| crystal | symmetry | case | method | remark | result |
|---|---|---|---|---|---|
| H$_{5}$NBr$_{2}$ | Imm2 | - | PBEsol+D3(BJ) | without LO-TO splitting | highest optical phonon frequency at Γ 3091 cm⁻¹ |
| Mn$_{2}$Fe$_{2}$Ni | I4mm | +1% uniaxial deformation along [001] | r2SCAN+rVV10 | - | average DOS within approximately ±0.2 eV of the Fermi level 0.597 states/eV per atom; DOS spin polarization near E$_{F}$ -52.14 %; maximum atom-resolved spin moment 3.846 μ_B |
| CrMn$_{2}$Ga | Fm-3m | biaxial ε$_{∥}$ = +1.2%, (001) plane | PBEsol+DMFT | - | long-time d-shell moment in the paramagnet (maximum over sites) 4.097 μ_B; largest instantaneous d-shell moment m$_{inst}$ 4.235 μ_B |
| Zn$_{3}$InAlSe$_{3}$S$_{3}$ | P1 | - | PBEsol+D3(BJ) | doubtful: it includes the strain energy of another functional's geometry | formation enthalpy -0.72 eV/atom |
| CuAsS$_{2}$ | Pnma | - | r2SCAN meta-GGA | - | reciprocal of the direction-averaged inverse hole effective mass 0.963 m_e |
| KAgZn3O4 | Cm | - | HSE06 hybrid DFT | without LO-TO splitting | highest optical phonon frequency at Γ 603 cm⁻¹ |
| Mg$_{4}$GeTe$_{3}$S$_{2}$ | Cm | using the Mg$_{4}$GeSe$_{3}$S$_{2}$ cell parameters | HSE06 hybrid DFT | - | calculated smallest valence-to-conduction band gap at the same k-point 0.961 eV |
| ordered SnSe$_{0.5}$S$_{0.5}$ | I4$_{1}$/amd | - | AM05 | - | atomic volume 25.8 Å³/atom |